Crystal & Symmetry & Case & Functional & Result \\
\hline
tetragonal NbOBr$_{3}$ & No. 113 & - & r²SCAN and r²SCAN+rVV10 & ε(0) 7.8 \\
cubic Y$_{3}$GaN & No. 221 & - & r²SCAN & ħω_max 59 meV \\
CH3KO4S & P21/c & - & r²SCAN+rVV10 & average on-site force constant of K 42 N/m; average on-site force constant of H 232 N/m; average on-site force constant of C 827 N/m; average on-site force constant of O 389 N/m; average on-site force constant of S 1263 N/m \\
pseudocubic Si3P4 & P-43m & at 600 K & r²SCAN & 50% quantile of the κ$_{L}$-weighted phonon frequency distribution for a 100 nm grain size 121 1/cm; 90% quantile of the κ$_{L}$-weighted phonon frequency distribution for a 100 nm grain size 226 1/cm \\
AgCuCdSiTe4 & I-4 & - & HSE06 + SOC & S$_{a}$ (undoped, 600 K) -455 uV/K; S$_{a}$ (undoped, 900 K) -298 uV/K; undoped c-axis Seebeck coefficient at 600 K -338 uV/K; undoped c-axis Seebeck coefficient at 900 K -177 uV/K \\
trigonal CaVSbO$_{6}$ & No. 163 & n-type conduction & HSE06 + SOC & maximum power factor per unit relaxation time (PF/τ) at 300 K 9.4 ×10¹⁰ W/(m K² s); maximum power factor per unit relaxation time (PF/τ) at 600 K 17 ×10¹⁰ W/(m K² s); maximum power factor per unit relaxation time (PF/τ) at 900 K 22 ×10¹⁰ W/(m K² s) \\
monoclinic FeAu$_{3}$O$_{6}$ & No. 12 & - & r²SCAN+U & ΔE$_{hull}$ 0.0 meV per atom; density 9.53 g/cm³; heat of formation with spin-orbit effects included -0.640 eV per atom \\
trigonal Mn$_{3}$Nb$_{6}$O$_{11}$ & No. 164 & T = 300 K & r²SCAN+U & phonon thermal conductivity in the a direction inside one 100 nm grain 6.8 W/m·K; single-grain lattice thermal conductivity κ$_{l}$ (b axis, 100 nm grain) 6.8 W/m·K; intragranular κ$_{lat}$ along the c axis (grain size 100 nm) 5.0 W/m·K \\